N12-SX predicts that NbRhSn (F-43m) has a calculated minimum direct band gap of 1.808 eV.

HSE06+D3 predicts that HgI2 (Cmc21) (at 0.5 GPa) has a calculated minimum direct band gap of 3.183 eV. As measured, HgI2 (tetragonal, P42/nmc) at ambient pressure has a band gap of 2.13 eV (300 K, direct).

PBEsol0 predicts that In2CdF4 (I4/mmm) (+3.6% biaxial strain in the (001) plane, other dimensions held) has a calculated minimum direct band gap of 2.700 eV.

TASK gives As4 Be2 Si1 Sn1 (I-4, tetragonal) ((110)-plane biaxial strain: -0.8%) a calculated minimum direct band gap of 1.705 eV.

HSE06 hybrid DFT predicts that Al1 Ga1 Mg1 S1 Se1 Te2 (P1, triclinic) ((010)-plane biaxial strain: +1%) has a calculated minimum direct band gap of 2.764 eV.

DFT (PBEsol) gives silicon(IV) sulfide (Pna2₁, orthorhombic) (+1.5% biaxial strain parallel to (001), zero out-of-plane strain) a calculated minimum direct band gap of 3.087 eV.

TASK gives Cd3 Se1 Te4 Zn2 (R3m, rhombohedral) a calculated minimum direct band gap of 1.734 eV.

mBEEF predicts that Bi2 O1 Se2 (Cmc2₁, orthorhombic) (keeping the Bi₂OS₂ lattice) has a calculated minimum direct band gap of 1.221 eV.

HSE06 hybrid DFT predicts that Co1 Ga1 S1 (Pmn2₁, orthorhombic) (remark: doubtful) has a calculated minimum direct band gap of 0.488 eV.

mTASK gives Li1 P1 Rh1 Sc1 (F-43m, cubic) a calculated minimum direct band gap of 1.326 eV.

PBEsol+D3(BJ) predicts that B1 Ga2 P3 (P3m1, trigonal) has a calculated minimum direct band gap of 0.990 eV.

r2SCAN meta-GGA gives As1 Ca2 Mg1 Sb1 (Cmc2₁, orthorhombic) (6 GPa) a calculated minimum direct band gap of 1.268 eV.